Ta at the Σ11 (113)[1-10] symmetric tilt grain boundary in fcc Cu, one solute atom per 0.85 nm² | RPBE (remark: only its sign in r2SCAN was checked against measurements) | Rice-Wang change in work of separation per solute atom, solute at its most stable site on either fracture surface (negative if embrittling): -0.06 eV
interfacial P in the Ru(0001)/Ti-TiN(111) coincidence interface (Ti-terminated TiN), one solute atom per 1.01 nm², matched at 16:13 surface cells, rotated by 13.9°, TiN strained by 0.3% and 0.3% | r2SCAN (remark: this method missed its lab check; an idealized interface, with no sites tried inside the TiN; the conductor would break within itself first) | free-surface minus interface segregation energy per solute atom (Rice-Wang, negative = embrittling), with the solute on the TiN fracture surface: -1.17 eV | change in interfacial work of separation ΔW_sep per area, solute on the TiN side after fracture: -0.18 J m-2
B impurity at the Σ5 (310)[001] symmetric tilt grain boundary in face-centered cubic Rh, one solute atom per 0.91 nm² | r2SCAN (remark: only its sign was checked against measurements) | Rice-Wang strengthening energy per solute atom (positive = strengthening, negative = embrittling), solute left at its as-cleaved site: 0.02 eV | solute-induced change in work of separation, without solute migration to a more stable surface site: 0.00 J m-2
chlorine at the [11̄0] tilt Σ11 (113) symmetric coincidence-site-lattice grain boundary in FCC Ir, one solute atom per 0.86 nm² | PBEsol (remark: only its sign in r2SCAN was checked against measurements) | Rice-Wang strengthening energy per solute atom (positive = strengthening, negative = embrittling), solute left at its as-cleaved site: -5.01 eV
interstitial N at the Σ3 (112)[1-10] symmetric tilt grain boundary in CsCl-type RuAl, one solute atom per 0.87 nm² | PBEsol (remark: not checked against measurements) | Rice-Wang change in work of separation per solute atom, solute at its most stable site on either fracture surface (negative if embrittling): -0.73 eV
titanium at the coincidence interface joining Ru(0001) to β-Si₃N₄(0001), one solute atom per 1.58 nm², matched at 25:3 surface cells, rotated by 30°, Si3N4 strained by 2.6% and 2.6% | r2SCAN (remark: this method missed its lab check; an idealized interface, with no sites tried inside the Si3N4) | solute-induced change in the work of separation per solute atom in the Rice-Wang model, solute on the Ru side after fracture (negative = embrittling): 0.62 eV | change in work of separation per area for cleavage that leaves the solute on ruthenium: 0.06 J m-2
Ge at the (101̄1)[12̄10] symmetric tilt grain boundary of hcp Ru, one solute atom per 0.66 nm² | PBEsol (remark: only its sign in r2SCAN was checked against measurements) | Rice-Wang change in work of separation per solute atom, solute at its most stable site on either fracture surface (negative if embrittling): -1.34 eV
Al at the Ir(111)/β-Si₃N₄(0001) coincidence interface, one solute atom per 1.60 nm², matched at 25:3 surface cells, rotated by 30°, Si3N4 strained by 3.2% and 3.2% | r2SCAN (remark: this method missed its lab check; an idealized interface, with no sites tried inside the Si3N4; may not be fully relaxed) | solute-induced change in the work of separation per solute atom in the Rice-Wang model, solute on the Ir side after fracture (negative = embrittling): 0.26 eV | change in work of separation per area for cleavage that leaves the solute on iridium: 0.03 J m-2
Mg at the coincidence interface of Mo(110) with Ru(0001), one solute atom per 1.05 nm², matched at 15:16 surface cells, rotated by 24.7°, Ru strained by 3% and 0.9% | PBEsol (remark: the same calculation in r2SCAN missed its lab check; an idealized interface, with no sites tried inside the Ru) | solute-induced change in the work of separation per solute atom in the Rice-Wang model, solute on the Mo side after fracture (negative = embrittling): -0.99 eV
Ag on the Sc sublattice at the Σ5 (210)[001] symmetric tilt GB of Cu3Au-type Al₃Sc, one solute atom per 1.12 nm² | PBEsol (remark: not checked against measurements) | Rice-Wang change in work of separation per solute atom, solute at its most stable site on either fracture surface (negative if embrittling): -0.30 eV
N at the Mo(110)/β-Si₃N₄(0001) coincidence interface, one solute atom per 1.05 nm², matched at 15:2 surface cells, rotated by 19.5°, Si3N4 strained by 3.6% and 1.5% | r2SCAN (remark: this method missed its lab check; an idealized interface, with no sites tried inside the Si3N4; the fracture surfaces are metastable; includes a transfer of charge that parted faces wouldn't have) | free-surface minus interface segregation energy per solute atom (Rice-Wang, negative = embrittling), with the solute on the Si₃N₄ fracture surface: 2.55 eV | change in interfacial work of separation ΔW_sep per area, solute on the Si₃N₄ side after fracture: 0.39 J m-2
Si at the Σ5 (210)/[001] symmetric tilt GB in body-centred cubic Mo, one solute atom per 0.89 nm² | PBEsol (remark: only its sign in r2SCAN was checked against measurements) | Rice-Wang strengthening energy per solute atom (positive = strengthening, negative = embrittling), solute left at its as-cleaved site: -0.32 eV
Cl substituting for Ti at the metastable form of the coincidence interface of C54 TiSi2(001) with N-terminated wurtzite AlN(000-1), one solute atom per 0.79 nm², matched at 4:9 surface cells, rotated by 0.1°, AlN strained by 2.5% and 1.9%, with a the shortest axis and c the longest | RPBE (remark: the same calculation in r2SCAN missed its lab check; an idealized interface, with no sites tried inside the AlN; the clean interface may be only metastable; a lower, rearranged form isn't counted; the conductor would break within itself first) | free-surface minus interface segregation energy per solute atom (Rice-Wang, negative = embrittling), with the solute on the TiSi₂ fracture surface: -2.26 eV
Cl_Si substitutional defect at the (112) symmetric [11̄0]-tilt grain boundary in C11b MoSi₂, one solute atom per 0.82 nm² | r2SCAN (remark: not checked against measurements) | Rice-Wang change in work of separation per solute atom, solute at its most stable site on either fracture surface (negative if embrittling): -3.90 eV | change in work of separation per unit area (solute at its most stable site on either fracture surface): -0.76 J m-2 | surface binding energy of the solute with respect to a substitutional site in bulk MoSi₂, most stable site on either fracture surface, negative for binding: -5.20 eV
interstitial C at the Σ5 (210)[001] symmetric tilt grain boundary in fluorite NiSi2, one solute atom per 1.30 nm² | RPBE (remark: not checked against measurements; the cut leaves faces that lie above the crystal's plain ones) | Rice-Wang strengthening energy per solute atom (positive = strengthening, negative = embrittling), solute left at its as-cleaved site: 0.49 eV
tungsten at the coincidence-lattice interface between Ru(0001) and the N-terminated (0001̄) face of wurtzite-structure AlN, one solute atom per 0.76 nm², matched at 4:3 surface cells, rotated by 30°, AlN strained by 0.5% and 0.5% | PBEsol (remark: the same calculation in r2SCAN missed its lab check; an idealized interface, with no sites tried inside the AlN; includes a transfer of charge that parted faces wouldn't have) | free-surface minus interface segregation energy per solute atom (Rice-Wang, negative = embrittling), with the solute on the AlN fracture surface: -1.69 eV
Mg segregant at the N-terminated Cu(111)/TiN(111) coincidence interface, one solute atom per 0.66 nm², matched at 4:3 surface cells, rotated by 30°, TiN strained by -2.4% and -2.4% | RPBE (remark: the same calculation in r2SCAN missed its lab check; an idealized interface, with no sites tried inside the TiN; the two sides sheared, so it depends on the coverage) | solute-induced change in the work of separation per solute atom in the Rice-Wang model, solute on the Cu side after fracture (negative = embrittling): 0.80 eV
B_Si at the (131) twin boundary in C54 TiSi₂, one solute atom per 0.73 nm², with a the shortest axis and c the longest | PBEsol (remark: not checked against measurements) | Rice-Wang change in work of separation per solute atom, solute at its most stable site on either fracture surface (negative if embrittling): -0.09 eV
Ru at the Cu(111)/α-Al₂O₃(0001) coincidence interface with Al-terminated α-Al₂O₃, one solute atom per 0.72 nm², matched at 13:4 surface cells, rotated by 13.9°, Al2O3 strained by -4.2% and -4.2% | r2SCAN (remark: this method missed its lab check; an idealized interface, with no sites tried inside the Al2O3; the cell's two interfaces act on each other across the thin layer; the fracture surfaces are metastable) | solute-induced change in the work of separation per solute atom in the Rice-Wang model, solute on the Cu side after fracture (negative = embrittling): -0.03 eV | change in work of separation per area for cleavage that leaves the solute on copper: -0.01 J m-2
interstitial N segregated to the RuAl(110)/TiN(111) interface with Ti termination of the TiN, one solute atom per 1.64 nm², matched at 13:21 surface cells, rotated by 11.3°, TiN strained by 1.7% and -1.2% | r2SCAN (remark: this method missed its lab check; an idealized interface, with no sites tried inside the TiN; the conductor would break within itself first) | free-surface minus interface segregation energy per solute atom (Rice-Wang, negative = embrittling), with the solute on the RuAl fracture surface: 0.93 eV | change in interfacial work of separation ΔW_sep per area, solute on the RuAl side after fracture: 0.09 J m-2
NiAl (CsCl prototype), Σ5 (310)[001] symmetric tilt GB, Si on Ni site, one solute atom per 0.78 nm² | r2SCAN (remark: not checked against measurements; the host has moments that may be an artifact) | Rice-Wang change in work of separation per solute atom, solute at its most stable site on either fracture surface (negative if embrittling): -1.17 eV | change in work of separation per unit area (solute at its most stable site on either fracture surface): -0.24 J m-2 | surface binding energy of the solute with respect to a substitutional site in bulk NiAl, most stable site on either fracture surface, negative for binding: -2.74 eV
carbon at the coincidence-lattice interface between Ir(111) and the N-terminated (0001̄) face of wurtzite-structure AlN, one solute atom per 0.77 nm², matched at 4:3 surface cells, rotated by 30°, AlN strained by 1% and 1% | PBEsol (remark: the same calculation in r2SCAN missed its lab check; an idealized interface, with no sites tried inside the AlN; includes a transfer of charge that parted faces wouldn't have) | free-surface minus interface segregation energy per solute atom (Rice-Wang, negative = embrittling), with the solute on the AlN fracture surface: -2.90 eV
N at the coincidence interface of Ir(111) with Ti-terminated TiN(111), one solute atom per 1.02 nm², matched at 16:13 surface cells, rotated by 13.9°, TiN strained by 0.8% and 0.8% | RPBE (remark: the same calculation in r2SCAN missed its lab check; an idealized interface, with no sites tried inside the TiN; the conductor would break within itself first) | solute-induced change in the work of separation per solute atom in the Rice-Wang model, solute on the Ir side after fracture (negative = embrittling): -0.67 eV
titanium at the coincidence-site-lattice interface between aluminum (111) and titanium-terminated TiN(111), one solute atom per 0.90 nm², matched at 13:12 surface cells, rotated by 16.1°, TiN strained by -1.7% and -1.7% | r2SCAN (remark: this method missed its lab check; an idealized interface, with no sites tried inside the TiN; may depend on the cell's size; the fracture surfaces are metastable; the conductor would break within itself first) | solute-induced change in the work of separation per solute atom in the Rice-Wang model, solute on the Al side after fracture (negative = embrittling): 0.19 eV | change in work of separation per area for cleavage that leaves the solute on aluminum: 0.03 J m-2
Si impurity at the Σ5 (310)[001] symmetric tilt grain boundary in face-centered cubic Al, one solute atom per 1.01 nm² | r2SCAN (remark: only its sign was checked against measurements) | Rice-Wang change in work of separation per solute atom, solute at its most stable site on either fracture surface (negative if embrittling): -0.25 eV | change in work of separation per unit area (solute at its most stable site on either fracture surface): -0.04 J m-2
B interstitial at the coincidence-site-lattice interface between Al₃Sc(111) and N-terminated TaN(0001) with the WC structure, one solute atom per 0.87 nm², matched at 1:4 surface cells, rotated by 0°, TaN strained by -1.6% and -1.6% | r2SCAN (remark: this method missed its lab check; an idealized interface, with no sites tried inside the TaN; the conductor would break within itself first; the fracture surfaces are metastable) | free-surface minus interface segregation energy per solute atom (Rice-Wang, negative = embrittling), with the solute on the TaN fracture surface: -3.60 eV | change in interfacial work of separation ΔW_sep per area, solute on the TaN side after fracture: -0.66 J m-2
N_i at the NiSi₂(111)/3C-SiC(111) CSL interface (both surfaces Si-terminated), one solute atom per 1.13 nm², matched at 9:13 surface cells, rotated by 13.9°, SiC strained by 2.9% and 2.9% | RPBE (remark: the same calculation in r2SCAN missed its lab check; an idealized interface, with no sites tried inside the SiC; the conductor would break within itself first) | free-surface minus interface segregation energy per solute atom (Rice-Wang, negative = embrittling), with the solute on the NiSi₂ fracture surface: 0.80 eV
CuAl₂ (θ phase) (211) twin boundary with Ti on Al sites, one solute atom per 0.74 nm² | RPBE (remark: not checked against measurements) | Rice-Wang strengthening energy per solute atom (positive = strengthening, negative = embrittling), solute left at its as-cleaved site: 1.11 eV
H at the Ir(111)/TaN(0001) coincidence interface with Ta-terminated WC-type TaN, one solute atom per 1.02 nm², matched at 16:13 surface cells, rotated by 13.9°, TaN strained by 2.7% and 2.7% | PBEsol (remark: the same calculation in r2SCAN missed its lab check; an idealized interface, with no sites tried inside the TaN; the conductor would break within itself first) | solute-induced change in the work of separation per solute atom in the Rice-Wang model, solute on the Ir side after fracture (negative = embrittling): -0.33 eV
interfacial Mn in the Mo(110)/Ti-TiN(111) coincidence interface (Ti-terminated TiN), one solute atom per 0.98 nm², matched at 14:13 surface cells, rotated by 0.8°, TiN strained by 0.2% and -2.7% | r2SCAN (remark: this method missed its lab check; an idealized interface, with no sites tried inside the TiN) | solute-induced change in the work of separation per solute atom in the Rice-Wang model, solute on the Mo side after fracture (negative = embrittling): -0.57 eV | change in work of separation per area for cleavage that leaves the solute on molybdenum: -0.09 J m-2
Bi at the coincidence interface of Cu(111) with bcc Ta(110), one solute atom per 0.78 nm², matched at 14:10 surface cells, rotated by 10.2°, Ta strained by 3.1% and -2.7% | RPBE (remark: the same calculation in r2SCAN missed its lab check; an idealized interface, with no sites tried inside the Ta; the conductor would break within itself first) | solute-induced change in the work of separation per solute atom in the Rice-Wang model, solute on the Ta side after fracture (negative = embrittling): -2.39 eV
Si substituting for Al at the coincidence interface of NiAl(110) with Ta-terminated WC-type TaN(0001), one solute atom per 1.51 nm², matched at 13:20 surface cells, rotated by 16.1°, TaN strained by 1.5% and -0.6% | r2SCAN (remark: this method missed its lab check; an idealized interface, with no sites tried inside the TaN; the host has moments that may be an artifact; the conductor would break within itself first) | free-surface minus interface segregation energy per solute atom (Rice-Wang, negative = embrittling), with the solute on the NiAl fracture surface: 0.48 eV | change in interfacial work of separation ΔW_sep per area, solute on the NiAl side after fracture: 0.05 J m-2